Computed values

| Compound | Symmetry | System | Method | Result |
|---|---|---|---|---|
| PON | Cc, no. 9 | (101) surface plane | DFT-r2SCAN | E_surf 1.23 J m-2 |
| half-Heusler ScNiBi | - | - | DFT-r2SCAN | net spin moment 0.00 μB per atom |